- [Ta(C3H2O4)(OH)3(H2O)](aq) + C3H4O4(aq) = [Ta(C3H2O4)(C3H3O4)(OH)2(H2O)](aq) + H2O, ligand, in any protonation state: malonate: r²SCAN-D4/SMD//B3LYP-D4 with no outer waters (remark: not checked against measurements, and ωB97M-V/SMD's mean absolute error on binding constants is 8.1 log units) log10(Keq) at T = 25 °C -2.8
- the aqueous equilibrium [Hf(OH)4(H2O)2] + C10H16N2O8 ⇌ [Hf(C10H12N2O8)(H2O)2] + 4 H2O, ligand, in any protonation state: ethylenediaminetetraacetate: PBE0-D3(BJ)/SMD//B3LYP-D4 with no outer waters (remark: not checked against measurements, and ωB97M-V/SMD's mean absolute error on binding constants is 8.1 log units) log10(Keq) at T = 25 °C 34.9
- aqueous equilibrium [MoO3(OH)]⁻ + C2H4O2 ⇌ [MoO3(C2H3O2)(H2O)]⁻, ligand, in any protonation state: acetate: r²SCAN-D4/SMD//B3LYP-D4 with 12 explicit outer waters (remark: not checked against measurements, and ωB97M-V/SMD's mean absolute error on binding constants is 1.8 log units) log10(Keq) at T = 25 °C -2.1
- formation of [Ge(HO2)3(OH)3]²⁻ from [Ge(HO2)2(OH)4]²⁻ and H2O2 in aqueous solution with release of H2O, ligand, in any protonation state: peroxide: PBE0-D3(BJ)/SMD//B3LYP-D4 with no outer waters (remark: not checked against measurements, and ωB97M-V/SMD's mean absolute error on binding constants is 8.1 log units) log10(Keq) at T = 25 °C 1.0
- [MoO2(OH)2(H2O)](aq) + C6H5NO2(aq) = [MoO2(C6H4NO2)(OH)(H2O)](aq) + H2O, ligand, in any protonation state: picolinate: ωB97M-V/C-PCM//B3LYP-D4 with no outer waters (remark: not checked against measurements, and ωB97M-V/SMD's mean absolute error on binding constants is 8.1 log units) log10(Keq) at T = 25 °C 8.5
- exchange reaction C2H4O2 + [TaO(OH)4(H2O)]⁻ ⇌ H2O + [Ta(C2H3O2)(OH)5]⁻ in aq. solution, ligand, in any protonation state: acetate: r²SCAN-D4/SMD//B3LYP-D4 with 12 explicit outer waters (remark: not checked against measurements, and ωB97M-V/SMD's mean absolute error on binding constants is 1.8 log units) log10(Keq) at T = 25 °C 5.6
- [Sn(OH)4(H2O)2](aq) + HF(aq) = [SnF(OH)3(H2O)2](aq) + H2O: ωB97M-V/C-PCM//B3LYP-D4 with no outer waters (remark: not checked against measurements, and ωB97M-V/SMD's mean absolute error on binding constants is 8.1 log units) log10(Keq) at T = 25 °C 8.3
- [MoO2(OH)2(H2O)](aq) + C3H4O4(aq) = [MoO2(C3H3O4)(OH)(H2O)](aq) + H2O, ligand, in any protonation state: malonate: LC-ωPBE-D3(BJ)/SMD//B3LYP-D4 with no outer waters (remark: not checked against measurements, and ωB97M-V/SMD's mean absolute error on binding constants is 8.1 log units) log10(Keq) at T = 25 °C 0.0
- aqueous equilibrium [Si(C6H4O2)(OH)3]⁻ + C6H6O2 ⇌ [Si(C6H4O2)2(OH)]⁻ + 2 H2O, ligand, in any protonation state: catecholate: ωB97M-V/SMD//B3LYP-D4 with no outer waters (remark: not checked against measurements, and ωB97M-V/SMD's mean absolute error on binding constants is 8.1 log units) log10(Keq) at T = 25 °C 4.8, standard reaction Gibbs energy at 25 °C -27.2 kJ/mol
- Zr(C2H3O2)(OH)3(H2O)2 + C2H4O2 = Zr(C2H3O2)2(OH)2(H2O) + 2 H2O (aqueous), ligand, in any protonation state: acetate: r²SCAN-D4/SMD//B3LYP-D4 with 12 explicit outer waters (remark: not checked against measurements, and ωB97M-V/SMD's mean absolute error on binding constants is 1.8 log units) log10(Keq) at T = 25 °C 1.9
- aqueous equilibrium [GeCl3(OH)2]⁻ + Cl⁻ + H⁺ ⇌ [GeCl4(OH)(H2O)]⁻: r²SCAN-D4/SMD//B3LYP-D4 with 12 explicit outer waters (remark: not checked against measurements, and ωB97M-V/SMD's mean absolute error on binding constants is 1.8 log units) log10(Keq) at T = 25 °C -5.4
- aqueous equilibrium [Ta(O2)(OH)4(H2O)]⁻ + H2O2 ⇌ [Ta(O2)2(OH)2(H2O)]⁻ + 2 H2O, ligand, in any protonation state: peroxide: ωB97M-V/SMD//B3LYP-D4 with no outer waters (remark: not checked against measurements, and ωB97M-V/SMD's mean absolute error on binding constants is 8.1 log units) log10(Keq) at T = 25 °C 5.9, standard reaction Gibbs energy at 25 °C -33.5 kJ/mol
- [Zr(OH)4(H2O)2](aq) + C3H6O3(aq) = [Zr(C3H4O3)(OH)2(H2O)3](aq) + H2O, ligand, in any protonation state: L-lactate: ωB97M-V/C-PCM//B3LYP-D4 with no outer waters (remark: not checked against measurements, and ωB97M-V/SMD's mean absolute error on binding constants is 8.1 log units) log10(Keq) at T = 25 °C 4.6
- the aqueous equilibrium [WO2(C2H3O2)(OH)3]²⁻ + C2H4O2 ⇌ [WO2(C2H3O2)2(OH)2]²⁻ + H2O, ligand, in any protonation state: acetate: PBE0-D3(BJ)/SMD//B3LYP-D4 with no outer waters (remark: not checked against measurements, and ωB97M-V/SMD's mean absolute error on binding constants is 8.1 log units) log10(Keq) at T = 25 °C 3.6
- binding of HF to [NbF4(OH)(H2O)] in water to give [NbF5(H2O)2]: r²SCAN-D4/SMD//B3LYP-D4 with 12 explicit outer waters (remark: not checked against measurements, and ωB97M-V/SMD's mean absolute error on binding constants is 1.8 log units; a species often fell apart among outer waters) log10(Keq) at T = 25 °C -0.9
- the aqueous equilibrium [TaO(OH)4(H2O)]⁻ + C4H6O6 ⇌ [Ta(C4H3O6)(OH)3]⁻ + 3 H2O, ligand, in any protonation state: L-tartrate: ωB97M-V/C-PCM//B3LYP-D4 with no outer waters (remark: not checked against measurements, and ωB97M-V/SMD's mean absolute error on binding constants is 8.1 log units) log10(Keq) at T = 25 °C 20.7
- aqueous-phase ligand substitution step [RuO(H2O)5]²⁺ + H2O2 ⇄ [Ru(HO2)(OH)(H2O)4]²⁺ + H2O, ligand, in any protonation state: peroxide: r²SCAN-D4/SMD//B3LYP-D4 with no outer waters (remark: not checked against measurements, and ωB97M-V/SMD's mean absolute error on binding constants is 8.1 log units) log10(Keq) at T = 25 °C 7.6
- aqueous-phase ligand substitution step [TiO(H2O)5]²⁺ + NH2OH ⇄ [Ti(NH2O)(OH)(H2O)4]²⁺ + H2O, ligand, in any protonation state: hydroxylamine: ωB97M-V/SMD//B3LYP-D4 with no outer waters (remark: not checked against measurements, and ωB97M-V/SMD's mean absolute error on binding constants is 8.1 log units) log10(Keq) at T = 25 °C 7.9, standard reaction Gibbs energy at 25 °C -45.2 kJ/mol
- Ti(OH)4(H2O)2 + C5H9NO2 = Ti(C5H8NO2)(OH)3(H2O) + 2 H2O (aqueous), ligand, in any protonation state: L-prolinate: ωB97M-V/SMD//B3LYP-D4 with 12 explicit outer waters (remark: not checked against measurements, and ωB97M-V/SMD's mean absolute error on binding constants is 1.8 log units) log10(Keq) at T = 25 °C 7.0, standard reaction Gibbs energy at 25 °C -40.2 kJ/mol
- exchange reaction H3PO4 + [TeO(OH)5]⁻ ⇌ H2O + [Te(HPO4)(OH)5]⁻ in aq. solution, ligand, in any protonation state: phosphate: ωB97M-V/SMD//B3LYP-D4 with 12 explicit outer waters (remark: not checked against measurements, and ωB97M-V/SMD's mean absolute error on binding constants is 1.8 log units) log10(Keq) at T = 25 °C 1.1, standard reaction Gibbs energy at 25 °C -6.3 kJ/mol
- [SnF3(OH)(H2O)2](aq) + HF(aq) = [SnF4(H2O)2](aq) + H2O: ωB97M-V/SMD//B3LYP-D4 with 12 explicit outer waters (remark: not checked against measurements, and ωB97M-V/SMD's mean absolute error on binding constants is 1.8 log units) log10(Keq) at T = 25 °C 2.8, standard reaction Gibbs energy at 25 °C -16.3 kJ/mol
- Ti(OH)4(H2O)2 + C6H8O7 = Ti(C6H5O7)(OH)(H2O)2 + 3 H2O (aqueous), ligand, in any protonation state: citrate: ωB97M-V/C-PCM//B3LYP-D4 with no outer waters (remark: not checked against measurements, and ωB97M-V/SMD's mean absolute error on binding constants is 8.1 log units) log10(Keq) at T = 25 °C 12.5
- formation of [WO3(C6H4O2)(H2O)]²⁻ from [WO4]²⁻ and C6H6O2 in aqueous solution, ligand, in any protonation state: catecholate: LC-ωPBE-D3(BJ)/SMD//B3LYP-D4 with no outer waters (remark: not checked against measurements, and ωB97M-V/SMD's mean absolute error on binding constants is 8.1 log units) log10(Keq) at T = 25 °C 1.7
- aqueous-phase conversion of [TaO(OH)3(H2O)2] to [TaCl(OH)4(H2O)] with uptake of Cl⁻ and H⁺ and release of H2O: r²SCAN-D4/SMD//B3LYP-D4 with no outer waters and a literature proton hydration energy (remark: not checked against measurements, and ωB97M-V/SMD's mean absolute error on binding constants is 8.1 log units) log10(Keq) at T = 25 °C 9.4